a Si dangling bond (backed by three Si) near the interface of HfO2 on Si(001) (0.7 Å into the Si from interface 2, the lower (001) face of Si against HfO2, total charge 0, reaction: among the atoms of Si-H + HCl, a step that breaks Si-H, O-H and Hf-Cl and forms Si-Cl, Hf-Cl, Hf-H and H-H) was studied in RPBE (remark: one path at one site in one model; not checked against measurements), where its E(initial) w.r.t. isolated passivated site (q = 0) + gas-phase HCl equals 0.58 eV and its FS energy vs. lone neutral passivated center and HCl(g) equals 0.41 eV.

Within r²SCAN+rVV10, a surface F atom (bonded to Hf; 0.5 Å below the adsorbate-free surface's top heavy atom) beside intact adsorbed XeF2 on fluorinated monoclinic HfO2(-111), with 18.3 F per nm² (coverage 0.76 per nm²) (remark: the surface is metastable, as it has a lower form; a bond of the surface opens) is found to have a F-Hf bond distance of 1.91 Å.

Within PBE0-D3(BJ)/SMD//B3LYP-D4, Ge-Si bond oxidation by H₂O₂ + HF in water (SiGe, cluster model Ge(SiH₃)₃-SiH₃) (3 further explicit waters, etchant at 1 mol/L, its parts already together, multistep oxidation) (remark: this method missed its lab check) is found to have a G_rel of the reactant complex (RC) at 25 °C, with the infinitely separated reactants set to zero of 26.5 kJ mol⁻¹, a free energy of the intermediate before bond cleavage with respect to the isolated reactants at 25 °C of 101.3 kJ mol⁻¹, a Gibbs energy of the second transition state relative to the separated reactants (Ge-O forms, Ge-Si breaks, O-O breaks and 2 H transfers, 25 °C) of 105.9 kJ/mol and a ΔG of the product complex vs. separated reactants (25 °C) of -371.2 kJ mol⁻¹.

a perfect crystal of C11b MoSi2 (pulled normal to (101) at 0 K with the lateral lattice held and no shear, in its smallest cell, which allows no slip, tension positive) was studied in RPBE, where its normal stress σ at a strain of 30% equals 36.9 GPa.

Within r²SCAN molecular dynamics, the recoil ejection of AlF from the surface of AlN(0001), with NH2 on three in four of the top Al atoms and NH3 on the rest, then modified (NH2 replaced by F: 1.0 per nm²) (kick along the outward normal to the group AlF as a whole, which has 3 Al-N bonds to the surface and whose Al lies 2.52 Å below the highest atom, 1.00 nm² cell at 0 K, one trajectory after a recoil of 15.69 eV, the departing fragment being the kicked atoms with any ligands that hung on them, less any that have broken away) (remark: may be off, as the trajectory didn't conserve energy well) is found to have a normal-component kinetic energy of the leaving fragment at 90.61 fs of 0.59 eV, a normal-component kinetic energy of the leaving fragment at 175.72 fs of 0.11 eV, a normal-component kinetic energy of the leaving fragment at 211.72 fs of 1.08 eV, a normal-component kinetic energy of the leaving fragment at 236.56 fs of 0.61 eV and a normal-component kinetic energy of the leaving fragment at 265.68 fs of 0.54 eV.

Within CCSD(T)//ωB97X-D3(BJ), the DEA fragmentation e⁻ + Rh(allyl)(CO)₂ → Rh(CO)₂⁻ + allyl in the gas phase (remark: not checked against measurements) is found to have a thermochemical reaction threshold ΔE(0 K) of 1.26 eV.

The reaction O-ZnMe* + H2O → O-Zn(OH)* + CH4 (co-reactant's ligand exchange; following O-H* + ZnMe2 → O-ZnMe* + CH4; the grafted Zn is bonded to one O and one OH of the surface) on hydroxylated wurtzite ZnO(0001), with 5.6 bridging OH per nm² (1.08 nm² cell) was studied in RPBE//r²SCAN+rVV10 (remark: r2SCAN+rVV10 missed its lab check on barriers; a lower path may exist; the barrier may be largely the molecule's release from another site; the polar slab has an unscreened field), where its E_a from the adsorbed state equals 1.43 eV, its relative energy of the transition state (zero = separated reactants) equals 0.84 eV and its backward barrier from the adsorbed products equals 1.20 eV.

An O atom (bonded to 1 Ga and 2 Zn at 1.86 to 2.04 Å) in Ga-Zn-O in the amorphous phase (Ga:Zn at. ratio 1:1) (defect-free, quenched sample 6) was studied in DFT (r2SCAN) (remark: such values missed their lab check; a learned potential made the glass; the sign means little, as η is near 1), where its ¹⁷O C_Q equals -3.57 MHz and its EFG asymmetry parameter η equals 0.90.

Within transition-state theory with Eckart tunneling on PBE0-D3(BJ)//ωB97X-D3(BJ), the gas-phase protolysis Sc(acac)3 + HI → Sc(acac)2I + Hacac (Hacac: acetylacetone (enol), acac: acetylacetonate) (remark: the same calculation in ωB97M-V missed its lab check on rates; overstated, as the saddle lies below the reactants) is found to have a log10 k at 100 °C (high-pressure limit, k in cm³ molecule⁻¹ s⁻¹) of -14.3, a log10 k at 200 °C (high-pressure limit, k in cm³ molecule⁻¹ s⁻¹) of -14.4, a log10 k at 300 °C (high-pressure limit, k in cm³ molecule⁻¹ s⁻¹) of -14.5 and a log10 k at 400 °C (high-pressure limit, k in cm³ molecule⁻¹ s⁻¹) of -14.5.

The reaction S-H* + AlMe3 → S-AlMe2* + CH4 (first ligand exchange) on mixed SH- and H-terminated Ge(100)-(2×1), one of each on every dimer, SH all on one side of the dimer row (1.28 nm² cell) was studied in RPBE//r²SCAN+rVV10 (remark: not checked against measurements), where its adsorption energy before reaction (negative if bound) equals 0.10 eV, its reaction energy from separated reactants to separated products equals -1.55 eV, its reaction energy ΔE, separated reactants → separated products, at the most favorable site found equals -1.62 eV, its product-complex energy relative to the separated reactants (products adsorbed, not yet desorbed) equals -1.47 eV and its energy cost of desorbing the gaseous product from the surface equals -0.09 eV.

The C_In defect in indium mononitride (InN) (charge +1, C relaxed off the site, no free-carrier scattering, 1e20 defects/cm³, averaged over directions) was studied in r²SCAN + T-matrix and Boltzmann transport (remark: this method missed its lab check on dopants that give free carriers; the defect's scattering is probably a little low), where its LTC at 300 K with a 20 nm boundary MFP equals 7.45 W/(m K), its LTC at 300 K with a 100 nm boundary MFP equals 12.1 W/(m K) and its LTC at 300 K with a 1000 nm boundary MFP equals 16.8 W/(m K).

rhombohedral diantimony tritelluride (Sb₂Te₃) [R3̄m] (tetradymite structure, in tension along [2-1-10], other stresses relaxed) was studied in r²SCAN+rVV10 (remark: past the first instability in r2SCAN+rVV10), where its volume change at 20% tensile strain equals -0.4 %, its volume change at 22.5% tensile strain equals -0.3 %, its volume change at 24.2% tensile strain equals -0.3 %, its volume change at 25% tensile strain equals -0.4 %, its volume change at 25.6% tensile strain equals -0.4 % and its volume change at 26.2% tensile strain equals -0.7 %.

gaseous Ir(CO)2(NO) (name: dicarbonyl(nitrosyl)iridium) was studied in G0W0@ωB97X-D3(BJ)//ωB97X-D3(BJ) (remark: not checked against measurements), where its binding energy of occupied level 7, counted from the highest, with levels of like energy grouped equals 16.6 eV, its binding energy of occupied level 8, counted from the highest, with levels of like energy grouped equals 17.0 eV, its binding energy of occupied level 9, counted from the highest, with levels of like energy grouped equals 18.1 eV, its binding energy of occupied level 10, counted from the highest, with levels of like energy grouped equals 19.5 eV, its binding energy of occupied level 11, counted from the highest, with levels of like energy grouped equals 22.9 eV and its binding energy of occupied level 12, counted from the highest, with levels of like energy grouped equals 35.3 eV.

Within PBEsol on HSE06 geometries, N on O's site next to N on O's site in α-quartz GeO2 [P3121] (charge +1, spin 1/2, about C1 symmetry, nucleus: O with 2 Ge at 1.73 to 1.74 Å, 3.84 Å from the atom with the most spin) is found to have an a_iso(¹⁷O) of -2.70 MHz, an axial component of the ¹⁷O hyperfine tensor, (A∥ − A_iso)/2 of -3.50 MHz, a ¹⁷O nuclear quadrupole coupling e²Qq/h of -7.50 MHz and a N↑ − N↓ in the atom's Voronoi cell of 0.020 electrons.

Within r²SCAN-D4/SMD//B3LYP-D4, the aqueous cleavage of the Si-O bond of Si(OH)-O at a bridgehead of the cage Si(OSiH2O)3SiH (a cluster model of SiO2) by water (helped by H3PO4) (3 further explicit waters, etchant at 1 mol/L, an alternative to the lowest path found, associative path) (remark: this method missed its lab check) is found to have a free energy of activation ΔG_act (25 °C, max. rise from reactants or any prior minimum) of 79.3 kJ mol⁻¹.

Al on Zr's site next to Ga on Zr's site in monoclinic ZrO2 [P21/c] (in its lowest form at each charge) was studied in DFT (r2SCAN) (remark: not checked against measurements), where its relaxation volume of the defect with charge 0 equals -3.7 Å^3, its rate of change of formation energy with (001) in-plane biaxial tensile strain at charge 0 equals 237 meV/% and its strain derivative of the defect formation energy under uniaxial tension along [100], charge state 0 equals 60 meV/%.

An O atom (bonded to 2 In and 1 Ga at 1.80 to 2.21 Å) in amorphous In-Ga oxide (In:Ga = 1:1) (defect-free, quenched sample 8) was studied in HSE06 on r²SCAN geometries (remark: such values missed their lab check; a learned potential made the glass; the sign means little, as η is near 1), where its ¹⁷O C_Q equals 4.71 MHz.

adsorbed BF₃ on bare Pd(111) (coverage 0.95 per nm², intact) was studied in vdW-DF2 (remark: the same calculation in r2SCAN+rVV10 missed its lab check), where its adsorbate binding energy E_b (more negative = stronger binding) equals -0.22 eV.

Within DFT (r2SCAN), V_O + H near the interface of o-Hf₀.₅Zr₀.₅O₂(100) on amorphous SiO₂ (1.9 Å into the amorphous SiO2 from interface 1) (remark: one site in one model; not checked against measurements) is found to have a binding energy of H relative to a free H atom (positive if bound), charge state 0 before and after binding of 0.69 eV and a binding energy (positive if bound) relative to a free H atom (Fermi level at the CBM of orthorhombic Hf0.5Zr0.5O2) of 3.34 eV.

Within r²SCAN on HSE06 geometries, S on Si's site next to interstitial N in diamond cubic Si [Fd-3m] (charge 0, spin 1/2, about Cs symmetry, nucleus: Si with 1 N at 1.77 Å and 3 Si at 2.24 to 2.34 Å, 4.38 Å from the atom with the most spin) (remark: the cell is far too small for this state) is found to have a N↑ − N↓ in the atom's Voronoi cell of 0.014 electrons.

Within hybrid DFT (HSE06), the As_Ga defect near the HfO₂-on-GaAs(110) interface (1.1 Å into the GaAs from interface 2, the lower (110) face of GaAs against HfO2, at a site bonded to 3 As + 1 O) (remark: one site in one model; a metastable level; this method missed its lab check; includes rebonding) is found to have a vertical trap level above E_V of GaAs, charge state +2 → +1 of 0.75 eV, an E_relax after vertical transition (+2 → +1) of 0.50 eV and a ΔQ = (Σ m_i ΔR_i²)^½ between charge states +2 and +1 of 7.0 amu^½ Å.

The band of the skeletal bend at N bonded to two C and two Mo (mixed with the antisymmetric Mo-N stretch of N bonded to two C and two Mo; the lower in wavenumber of 2 such; one mode per cell) at the reacting site after the step SiMe3(NMe2) → SiMe3* + NMe2* on Mo(110), with half a layer of O in threefold hollows (2×1) (1.1 nm² cell) was studied in DFT (PBEsol) (remark: not checked against measurements; the product may have lower forms), where its IR band intensity per simulation cell (electric field along the surface normal) equals 0.0 km/mol.

An O atom (bonded to 2 In and 2 Zn; 2.94 Å from the defect) at interstitial H (charge +1; as a hydroxyl; nearest metals Zn at 2.4 Å, Zn at 2.5 Å, Zn at 2.5 Å, In at 2.6 Å and Zn at 2.6 Å) in amorphous In-Zn oxide (In:Zn = 1:2) was studied in DFT (r2SCAN) (remark: not checked against measurements; a learned potential made the glass; without the cell's charged background, about 0.2 eV higher per unit of positive charge; with the core hole its sign may differ), where its initial-state oxygen 1s core-electron binding energy minus its mean value in the film without defects equals -0.09 eV and its O 1s BE shift (initial state only, same atom, defective minus pristine) equals 0.21 eV.

N on O's site next to a vacancy of Al in θ-Al2O3 [C2/m] (charge +3, spin 1/2, on the Al site with 4 O at a mean 1.77 Å and the O site with 3 Al at a mean 1.83 Å, about Cs symmetry, nucleus: Al with 4 O at 1.74 to 1.89 Å, 2.86 Å from the atom with the most spin, mean of 2 alike) was studied in hybrid DFT (HSE06), where its aluminum-27 nuclear quadrupole coupling eQV_zz/h equals 16.3 MHz, its EFG asymmetry parameter η equals 0.77, its N↑ − N↓ in the atom's Voronoi cell equals 0.001 electrons and its N_d↑ − N_d↓ in the atom's PAW sphere equals 0.001 electrons.